orthorhombic Fe13Ga3 in Amm2, #38 by r²SCAN -> largest atomic moment 2.79 μB, magnetisation 2.03 T, size of the spin polarisation at Fermi level 43 %, lead of parallel spins over the best other order 108 meV per magnetic atom
trigonal Ca2La2Mn2O9 in P321, #150 by HSE06 (remark: the magnetic order is undecided) -> largest atomic moment 2.51 μB, magnetisation 0.12 T, lead of parallel spins over the best other order -2 meV per magnetic atom
hexagonal CoK2O9Si3 in P63/m, #176 by r2SCAN+U -> largest atomic moment 1.03 μB, magnetisation 0.00 T, lead of parallel spins over the best other order -8 meV per magnetic atom
rhombohedral S32V17 in R3m, #160 by r²SCAN -> largest atomic moment 2.00 μB, magnetisation 0.12 T, lead of parallel spins over the best other order -5 meV per magnetic atom
CuHfF7 in P21 by r2SCAN+rVV10 -> largest atomic moment 1.26 μB, lead of parallel spins over the best other order -2 meV per magnetic atom
tetragonal FeHg2Ti2 in I4/mmm, #139 by r²SCAN -> largest atomic moment 2.20 μB, magnetisation 0.00 T, size of the spin polarisation at Fermi level 0.00 %
Mo2Ni3Ge in P63/mmc by r²SCAN (remark: the magnetic order is undecided) -> largest atomic moment 0.48 μB, magnetisation 0.00 T, size of the spin polarisation at Fermi level 0.00 %, lead of parallel spins over the best other order -2 meV per magnetic atom
triclinic Ca4MoNi4O28P7 in P1, #1 by r2SCAN+U -> largest atomic moment 1.75 μB, magnetisation 0.02 T, lead of parallel spins over the best other order -21 meV per magnetic atom
hexagonal Sc3Si3V2 in P63/mcm, #193 by r²SCAN -> largest atomic moment 1.44 μB, magnetisation 0.00 T, size of the spin polarisation at Fermi level 0.00 %, lead of parallel spins over the best other order -79 meV per magnetic atom
monoclinic Mg3NiO4 in Cm, #8 by r2SCANh (remark: the magnetic order is undecided) -> largest atomic moment 1.65 μB, magnetisation 0.00 T, lead of parallel spins over the best other order -1 meV per magnetic atom
monoclinic Gd2IrTe in P21/m, #11 by r2SCAN+rVV10 (remark: the magnetic order is undecided) -> largest atomic moment 7.09 μB, magnetisation 0.00 T, size of the spin polarisation at Fermi level 0.00 %, lead of parallel spins over the best other order -2 meV per magnetic atom
monoclinic Hf12RuTi35 in Pm, #6 by r²SCAN -> largest atomic moment 0.67 μB, magnetisation 0.00 T, size of the spin polarisation at Fermi level 0.00 %